{"compound": "bare a-Al2O3", "system": "Cl atom (bonded to Hf; Cl-Hf 2.36 Å) of intact adsorbed HfCl4, adsorbate coverage of 0.90 per nm²", "method": "PBEsol ΔSCF on r2SCAN+rVV10 geometries", "remark": "not checked against measurements; one small patch, and a learned potential made the glass; at best metastable, as a reacted form is lower", "Cl 2p3/2 binding energy shift relative to Cl bonded to Hf in gas-phase HfCl4 [eV]": -1.44}